First-principles data

According to PBE0-D3(BJ)//ωB97X-D3(BJ), the gas-phase dissociative ionization e⁻ + TaMeCl4 → TaCl4 + CH3⁺ + 2 e⁻ (remark: not checked against measurements) has a thermochemical onset at 0 K of 12.31 eV. According to CCSD(T)//ωB97X-D3(BJ), the gas-phase electron-impact dissociative ionization e + AsO(OH) → As(OH)⁺ + O + 2e (remark: not checked against measurements) has a thermochemical onset at 0 K of 14.07 eV.